Computed values

According to N12, ZnHgIn8Sb8Se2 [Cm] (remark: doubtful: it includes the strain energy of another functional's geometry) has an energy of mixing ΔE_mix (reference states: HgIn4Sb4Se and ZnIn4Sb4Se, both in space group R3m) of -3.417 meV per atom.